First-principles data

With DFT (r2SCAN), we obtain for ErNiGa₂ (space group Cmcm) an average phonon frequency of the Er atoms of 104 1/cm, an average phonon frequency of the Ni atoms of 178 1/cm and an average phonon frequency of the Ga atoms of 158 1/cm.
Calculations on CaMnP₄O₁₂ (space group C2/c) with r2SCAN+U yield an average phonon frequency of the Ca atoms of 228 1/cm, an average phonon frequency of the Mn atoms of 192 1/cm, an average phonon frequency of the P atoms of 640 1/cm and an average phonon frequency of the O atoms of 522 1/cm.
With r2SCAN+rVV10, we obtain for CsGdCdTe₃ (space group Cmcm) an average phonon frequency of the Cs atoms of 53 1/cm, an average phonon frequency of the Gd atoms of 90 1/cm, an average phonon frequency of the Cd atoms of 99 1/cm and an average phonon frequency of the Te atoms of 96 1/cm.
With DFT (r2SCAN), we obtain for olivine-type LiScSiO₄ an average phonon frequency of the Li atoms of 309 1/cm, an average phonon frequency of the Sc atoms of 289 1/cm, an average phonon frequency of the Si atoms of 586 1/cm and an average phonon frequency of the O atoms of 487 1/cm.
Calculations on BaSr2Ge3O9 (space group P-1) with DFT (r2SCAN) yield an average phonon frequency of the Ba atoms of 90 1/cm, an average phonon frequency of the Sr atoms of 137 1/cm, an average phonon frequency of the Ge atoms of 293 1/cm and an average phonon frequency of the O atoms of 436 1/cm.
With r2SCAN+rVV10, we obtain for Ag₂CuSbSe₄ (space group I4̄2m) an average phonon frequency of the Ag atoms of 76 1/cm, an average phonon frequency of the Cu atoms of 121 1/cm, an average phonon frequency of the Sb atoms of 135 1/cm and an average phonon frequency of the Se atoms of 138 1/cm.
Calculations on spinel Y₂CdSe₄ with r2SCAN+rVV10 yield an average phonon frequency of the Y atoms of 143 1/cm, an average phonon frequency of the Cd atoms of 97 1/cm and an average phonon frequency of the Se atoms of 138 1/cm.
With DFT (r2SCAN), we obtain for AuAl5S8 (space group F-43m) an average phonon frequency of the Au atoms of 62 1/cm, an average phonon frequency of the Al atoms of 283 1/cm and an average phonon frequency of the S atoms of 276 1/cm.